Computed values

Compound  Symmetry  Case  Theory  Remark  Overall reaction energy, normalized per atom removed [eV]
clean bixbyite Y2O3(111)  -  reaction Y* + 3 Hdmae(g) → Y vacancy holding 3 H + Y(dmae)3(g) (dmae = 2-dimethylaminoethoxide) at a top Y atom (originally bonded to 5 O), 1.94 nm² cell  ωB97M-V//r2SCAN+rVV10  r2SCAN+rVV10 missed its lab check on which materials etch  -0.28
α-PdCl2, (110) surface  -  reaction Pd* + 2 Cl* + 2 CF3COOH(g) → Pd vacancy + Pd(CF3COO)2(g) + 2 HCl(g) at a top Pd atom (originally bonded to 4 Cl), 1.55 nm² cell  RPBE//r2SCAN+rVV10  r2SCAN+rVV10 missed its lab check on which materials etch  2.34
fluorinated (-111)-oriented slab of monoclinic ZrO2 with 18.0 × 10¹⁴ fluorine atoms per cm²  -  reaction Zr* + 4 F* + Si(CH3)3(OCH3)(g) → Zr vacancy + ZrF3(OCH3)(g) + SiF(CH3)3(g) at a top Zr atom (originally bonded to 6 F; already out on the surface, 6.4 Å from its lattice site), in a rebuilt form of the surface, 1.33 nm² cell  r2SCAN+rVV10  this method missed its lab check on which materials etch; the surface has many rebuilt forms, and lower ones may exist; the surface is metastable, as it has a lower form  2.36
non-crystalline HfOF2  -  reaction Hf* + 4 F* + Sn(acac)2(g) → Hf vacancy + HfF3(acac)(g) + SnF(acac)(g) at a top Hf atom (originally bonded to 6 F), 1.39 nm² cell  ωB97M-V//r2SCAN+rVV10  r2SCAN+rVV10 missed its lab check on which materials etch; one site of one small amorphous model  2.53
fluorinated α-Al2O3(0001) with 10.2 F/nm²  -  reaction Al* + 3 F* + en(g) → Al vacancy + AlF3(en)(g) (en = ethylenediamine) at a top Al atom (originally bonded to 3 F and 3 O), in a rebuilt form of the surface, 1.37 nm² cell  ωB97M-V//r2SCAN+rVV10  not checked against measurements; the surface has many rebuilt forms, and lower ones may exist  2.55
ScF3(100) at its sixfold site  -  reaction Sc* + 3 F* + 2 SiBr4(g) → Sc vacancy + ScFBr2(g) + 2 SiFBr3(g) at a top Sc atom (originally bonded to 6 F), 1.62 nm² cell  ωB97M-V//r2SCAN+rVV10  r2SCAN+rVV10 missed its lab check on which materials etch; includes a rearrangement of the surface; the vacancy's form may be peculiar to r2SCAN+rVV10  3.71
ZrF4 bulk phase  C2/c  etch reaction ZrF4(s) + Hacnac(g) → ZrF3(acnac)(g) + HF(g) (acnac = 4-iminopent-2-en-2-olate)  HSE06-D3(BJ)//r2SCAN+rVV10  only r2SCAN+rVV10 has a lab check's verdict  2.12
pristine rutile SnO2(110)  -  reaction Sn* + 4 Htfac(g) → Sn vacancy holding 4 H + Sn(tfac)4(g) (tfac = trifluoroacetylacetonate) at a top Sn atom (originally bonded to 5 O), 1.29 nm² cell  ωB97M-V//r2SCAN+rVV10  r2SCAN+rVV10 missed its lab check on which materials etch; sensitive to the slab's thickness  -1.83